First-principles data

I4 Ta1 (Cmc21) was studied in HSE06 hybrid DFT, where its computed lowest direct bandgap equals 1.18 eV. Within r²SCAN+rVV10, inverse spinel NiIn2S4 (Imma) is found to have a cell volume per atom of 20.7 A^3/atom. F4 Li2 Mn1 (Cmmm) was studied in r2SCAN meta-GGA (remark: the magnetic order is undecided), where its largest atomic magnetic moment equals 4.18 μ_B, its μ0M equals 0.00 T and its magnetic energy difference ΔE = E_other − EFM (lowest-energy other order) equals 0.0 meV per magnetic atom. As1 Ca3 Cl3 (Pm-3m) was studied in derived from G0W0@HSE06, where its G₀W₀ quasiparticle gap opening relative to HSE06 equals 1.37 eV. Within DFT (PBE), Br3 Li5 O1 (P4/mmm) is found to have a formation energy per atom of -1.58 eV/atom. I4 N2 O4 S5 (C2) was studied in r²SCAN+D3, where its formation energy per atom equals -0.13 eV/atom. Within r²SCAN+rVV10, AgTcCl6 (C2) is found to have a density of 3.87 g/cm3, a cohesion energy of 3.07 eV/atom and a density of states at the Fermi level of 0.287 per eV per atom. Within r2SCAN meta-GGA, Ag1 Na2 O4 P1 (I-42m) is found to have a magnetic moment per atom of 0.00 μB per atom. Within HSE06 hybrid DFT, orthorhombic BiSbSe3 is found to have a computed electronic band gap of 1.32 eV. Ag1 Bi1 Te2 (R3m) was studied in HSE06 hybrid DFT, where its computed lowest direct bandgap equals 1.16 eV. In the lab, Ag1 Bi1 Te2 (rocksalt (B1), Fm-3m) shows a band gap of 0.3 eV. Al1 Cr1 F7 Tl1 (P-1) was studied in r²SCAN+rVV10, where its density equals 5.47 g/cm3, its decomposition energy ΔEd (compound minus competing phases) equals 7 meV atom⁻¹ and its cohesion energy equals 4.83 eV/atom. Within r²SCAN+U, KNiF2 (P4/mmm) is found to have a formation energy per atom of -2.06 eV/atom.